* AlWS$_3$O (P$\bar{1}$): PBEsol mean S–neighbor distance (3 nearest neighbors) 2.369 Å
* ThCdK$_2$S$_4$ (P2/m): r2SCAN mean S–neighbor distance (3 nearest neighbors) 2.805 Å
* RbCrTeS (Cm): HSE06 mean S–neighbor distance (3 nearest neighbors) 2.502 Å, mean Te–neighbor distance (3 nearest neighbors) 2.764 Å
* Ge$_4$S$_7$O (Cm): r²SCAN+rVV10 mean S–neighbor distance (3 nearest neighbors) 2.387 Å, mean O–neighbor distance (3 nearest neighbors) 2.064 Å
* Zn$_2$ScSbS$_5$O (P1): r2SCAN mean S–neighbor distance (3 nearest neighbors) 2.471 Å
* MoWTeS$_2$Se (Pm): r²SCAN+rVV10 mean S–neighbor distance (3 nearest neighbors) 2.416 Å, mean Te–neighbor distance (3 nearest neighbors) 2.711 Å
* YKSeS (C2/m): r2SCAN mean S–neighbor distance (3 nearest neighbors) 2.781 Å, mean Se–neighbor distance (3 nearest neighbors) 2.874 Å
* Zr$_3$Te$_2$S$_2$Se$_2$ (Cm): r²SCAN+rVV10 mean S–neighbor distance (3 nearest neighbors) 2.568 Å, mean Te–neighbor distance (3 nearest neighbors) 2.899 Å
* Zn$_3$PbTeS$_3$ (Pm): HSE06 mean S–neighbor distance (3 nearest neighbors) 2.428 Å
* GaScZnSe$_2$STe (P1): r2SCAN mean S–neighbor distance (3 nearest neighbors) 2.371 Å
* AlGaMgSeS$_2$Te (P1): HSE06 mean S–neighbor distance (3 nearest neighbors) 2.355 Å
* Pb$_4$S$_7$O (P1): r2SCAN mean S–neighbor distance (3 nearest neighbors) 2.641 Å
* AcCsSeS (P2/m): r2SCAN mean S–neighbor distance (3 nearest neighbors) 3.042 Å, mean Se–neighbor distance (3 nearest neighbors) 3.126 Å
* TiSn3Te3S5 (Pm): rVV10 mean S–neighbor distance (3 nearest neighbors) 2.597 Å, mean Te–neighbor distance (3 nearest neighbors) 2.992 Å